clean CoSi2(111) surface with Si–Co–Si trilayer termination, N atom (bonded to 2 C and Sn, and to Si of the surface; N-C 1.48 to 1.49 Å, N-Sn 2.33 Å, N-surface Si 1.94 Å) of intact adsorbed Sn(NMe2)4, surface concentration Γ = 0.91 nm⁻² / r2SCAN ΔSCF on r2SCAN+rVV10 geometries (remark: its lab check passed, but had no case like this; partly dissociated, with a bond stretched by over 18%; at best metastable, as a reacted form is lower) / Fermi-referenced N 1s XPS binding energy calibrated to a single measured peak 399.19 eV
amorphous Si3N4 surface with 4.3 NH2 and 4.3 NH groups per nm², surface N atom (bonded to 3 Si; 3.7 Å below the adsorbate-free surface's top heavy atom) beside reacted CF3COOH (split into C2F3O2 (on Si) and H (on N)), surface concentration Γ = 0.86 nm⁻² / PBEsol ΔSCF on r2SCAN+rVV10 geometries (remark: its lab check passed, but had no case like this; one small patch, and a learned potential made the glass; the surface is metastable, as it has a lower form; other products may be lower) / N 1s core ionization energy (relative to the vacuum level of the surface with no adsorbate, calibrated using one experimental peak) 401.32 eV / nitrogen 1s core-electron binding energy shift (ΔCEBE) from the same level in the substrate 0.15 eV
surface-hydroxylated m-ZrO2(-111) (4.5 OH_br/nm²), N atom (in C12H33HfN4; bonded to 2 C and Hf; one of 2 alike) of reacted Hf(NEtMe)4 (turned into C12H33HfN4 (with H from the slab, on O and Zr)), surface concentration Γ = 0.75 nm⁻² / PBEsol ΔSCF on r2SCAN+rVV10 geometries (remark: its lab check passed, but had no case like this; other products may be lower) / N 1s core ionization energy (relative to the vacuum level of the surface with no adsorbate, calibrated using one experimental peak) 402.42 eV
amorphous Al2O3 between TaN(001) electrodes with 4.8 more O per nm², N atom (bonded to 5 Ta at 2.17 to 2.32 Å; in the electrode's outer plane) in a stack / r2SCAN ΔSCF (remark: atoms' shifts narrowly missed their lab check; one small model of the interface; the stack has a lower, rebuilt form) / XPS binding energy of N 1s with respect to the Fermi level, calibrated to a single experimental line 397.47 eV / N 1s chemical shift from the mean binding energy in the electrode interior -0.68 eV
bare w-ZnO(10-10), N atom (in C4H12HfN2; bonded to 2 C and Hf, and to Zn of the surface; one of 2 alike) of the adsorbed product of the step Hf(NMe2)3* → Hf(NMe2)2* + NMe2* (earlier: Hf(NMe2)4 dissociates at its bond to NMe2), surface concentration Γ = 0.75 nm⁻² / HSE06 ΔSCF on r2SCAN+rVV10 geometries (remark: its lab check passed, but had no case like this; the product may have lower forms) / N 1s core ionization energy (relative to the vacuum level of the surface with no adsorbate, calibrated using one experimental peak) 403.42 eV
amorphous SiO2 with 4.1 Si-CH3 groups/nm², N atom (in a molecule with no bond to the surface; bonded to N and C) of intact adsorbed benzotriazole, surface concentration Γ = 0.69 nm⁻² / PBEsol ΔSCF on r2SCAN+rVV10 geometries (remark: its lab check passed, but had no case like this; one small patch, and a learned potential made the glass) / N 1s core ionization energy (relative to the vacuum level of the surface with no adsorbate, calibrated using one experimental peak) 403.95 eV
hydroxylated monoclinic HfO2(-111) surface (2.3 terminal OH/nm², 2.3 bridging OH/nm²), N atom (in C6H17HfN2O; bonded to 2 C and Hf, and to Hf of the surface) of the adsorbed product of the step O-Hf(NEtMe)3* + H2O → O-Hf(NEtMe)2(OH)* + HNEtMe (earlier: Hf(NEtMe)4 binds at O-H and loses NEtMe as HNEtMe), surface concentration Γ = 0.76 nm⁻² / PBEsol ΔSCF on r2SCAN+rVV10 geometries (remark: its lab check passed, but had no case like this; the product may have lower forms) / N 1s core ionization energy (relative to the vacuum level of the surface with no adsorbate, calibrated using one experimental peak) 403.17 eV
gaseous 4-methylamino-3-penten-2-one (Hacnac), N atom (bonded to H and 2 C; donating an H bond to O), isolated molecular species / HSE06 ΔSCF on r2SCAN+rVV10 geometries / N 1s core-electron binding energy (CEBE) relative to vacuum after calibration to a single measured line 405.05 eV / N 1s core-level shift with respect to N bound to 3 H atoms in gaseous NH3 -0.47 eV